Bi2SeSI2 (Pm) by HSE => calculated bandgap energy 1.99 eV
Pt2Pd2NiTi (Pmc21) by r²SCAN => N(EF) including spin-orbit coupling 0.57 per eV per atom